We ran DFT-HSE06 on the complex formed by an O self-interstitial and Zr substituting for Si in alpha-quartz SiO2 (#154) (total magnetic moment 1 μB for q = +1 and 0 μB for q = 0) (remark: it has rearranged away from the named sites) and found that its (+1/0) CTL above the VBM is 1.63 eV and its (+1/0) CTL below the CBM is 6.19 eV.

We ran binary-encounter-Bethe (BEB) theory on G0W0 levels//ωB97X-D3(BJ) on gaseous AlCl3 (name: aluminium trichloride) (remark: not checked against measurements) and found that its total ionization cross section at an incident electron energy of 200 eV is 8.95 Å², its total ionization cross section at an incident electron energy of 500 eV is 5.07 Å² and its total ionization cross section at an incident electron energy of 1000 eV is 3.03 Å².

When the recoil ejection of SiH from the surface of initially clean asymmetric-dimer Si(100)-p(2×2) with HBr added to a coverage of 0.8 × 10¹⁴ cm⁻² (individual trajectory after a 8.174 eV surface-normal kick toward the vacuum on SiH as a whole, linked to the slab by 3 Si–Si bonds, its Si located 2.02 Å below the uppermost atom, 1.18 nm² cell at 0 K) is calculated with r2SCAN molecular dynamics, the magnetic moment summed over the atomic spheres of the SiH at 100.93 fs is 0.25 Bohr magnetons, the magnetic moment summed over the atomic spheres of the SiH at 127.48 fs is 0.24 Bohr magnetons, the magnetic moment summed over the atomic spheres of the SiH at 161.19 fs is 0.24 Bohr magnetons, the magnetic moment summed over the atomic spheres of the SiH at 198.42 fs is 0.22 Bohr magnetons and the magnetic moment summed over the atomic spheres of the SiH at 260.73 fs is 0.27 Bohr magnetons.

We ran HSE06 on r2SCAN geometries on InAlP2:Si (P-4m2, [Si] = 6.8×10²⁰ cm⁻³, 6.25% of In sites) (ordered alloy phase, periodic dopants in the neutral charge state, undoped r2SCAN lattice vectors, spin-orbit effects omitted) (remark: not checked against measurements; the sampled k-points may miss some valleys) and found that its ε_F − ε_c for the undoped host with a jellium background at matched electron concentration is 0.309 eV.

When an ordered monolayer of the alcohol C8H18O (R-OH → RO* + ½ H2, R = octyl) on adsorbate-free Pt(111) surface (Γ = 5 molecules nm⁻², 1/cell) is calculated with BEEF-vdW on rev-vdW-DF2 geometries (remark: this kind of calculation missed its lab check; such changes were mostly too negative), the WF shift vs. uncoated substrate is -1.08 eV.

When hydrogen at an interstitial site near the interface of nitrided SiO2 with the polar basal faces of 4H-SiC (depth 0.3 Å in a-SiO2 from interface 2, C-face 4H-SiC(000-1)/nitrided SiO2, binds to 1 N in charge state +1 and to 1 C in charge state -1) is calculated with DFT-HSE06 (remark: one site in one model; includes a wider rearrangement of the stack; its rebonding leaves an atom further out short of a bond; this method missed its lab check; includes rebonding), the mass-weighted distortion ΔQ (+1/-1) is 11.1 amu^½ Å.

When a surface Al atom (bonded to 3 N, and to N of the adsorbate; 0.2 Å above the adsorbate-free surface's top heavy atom) beside the adsorbed product of the step SiH3(NiPr2) → SiH3* + NiPr2* on bare AlN(10-10) (coverage 1.08 per nm²) is calculated with r2SCAN ΔSCF on r2SCAN+rVV10 geometries (remark: its lab check passed, but had no case like this; its calibration, in a metal, may not carry over; the product may have lower forms), the E_B(Al 2p3/2) (adsorbate-free surface E_vac = 0, calibrated to one experimental line) is 78.24 eV.

We ran DFT-HSE06 on an In vacancy near the interface of Al2O3 on cation-terminated In0.5Ga0.5As(001) (3.3 Å into the In0.5Ga0.5As from interface 2, the lower cation-terminated (001) face of In0.5Ga0.5As against Al2O3, at a site bonded to 4 As) (remark: one site in one model; one charge is only metastable; the defect moves or rebonds away from this site; this method missed its lab check; includes rebonding) and found that its vertical transition level relative to the valence band maximum of In0.5Ga0.5As, q = +2 → +1 is 0.06 eV, its relaxation energy after the vertical transition from charge +2 to +1 is 0.47 eV and its mass-weighted distortion ΔQ (+2/+1) is 35.5 amu^½ Å.

When the complex formed by Ga substituting for Al and Ca substituting for Al in α-Al2O3 (charge 0, spin 1/2, about C1 symmetry, nucleus: O with 4 Al at 1.86 to 1.99 Å, 2.56 Å from the atom with the most spin) is calculated with DFT-HSE06, the p-projected spin magnetization within the atom's PAW sphere is 0.033 electrons.

We ran LAK on r2SCAN geometries on a Ga atom (bonded to 4 O; 3.94 Å from the defect) at an O vacancy (charge 0; the missing O was bonded to 3 Ga; nearest metals Ga at 1.6 Å, Ga at 1.6 Å, Ga at 2.7 Å, Ga at 3.1 Å and Ga at 3.6 Å) in Ga2O3 with an amorphous structure (remark: such values missed their lab check; a learned potential made the glass) and found that its gallium-71 quadrupolar coupling C_Q is -14.1 MHz.

When HfO2 in the polar orthorhombic Pca2_1 structure with Mg replacing 3.12% of the cations and O vacancies on 1.56% (compensating) and 3.12% (uncompensated) of the O sites (unstressed, disorder represented by a single Hf31MgO61 quasirandom cell) is calculated with DFT-r2SCAN (remark: not checked against measurements), the cell length a is 5.237 Å, the b is 5.023 Å and the c-axis length is 5.055 Å.

We ran r2SCAN on r2SCAN+rVV10 geometries on the free-standing (110) film of zinc blende ZnO (F-43m) that is 10 cation layers thick (hkl for a 4.5 × 4.5 × 4.5 Å cell, 2×2 in-plane cell, +3 HF per face per 58 Å²) (remark: not checked against measurements) and found that its surface formation energy (mean of both faces, relative to the crystal and free HF at 0 K) is -0.27 J/m^2, its relative energy (bulk P63mc wurtzite plus free HF at 0 K set to zero) is -32.4 meV per cation, its parent bulk energy referenced to wurtzite (P63mc) is 17.6 meV per cation and its energy of adsorption on the initially bare film, per HF (negative when energetically favoured) is -1.737 eV.